Computed values

| Compound | Symmetry | Theory | Remark | Result |
|---|---|---|---|---|
| Ta4CN3 | P2/m | r2SCAN+SOC | - | V/N 11 A^3/atom |
| ordered PtIn0.5Ga0.5 | P4/mmm, No. 123 | DFT (LDA) | doubtful | average band velocity magnitude at EF 6.995 10⁵ m/s |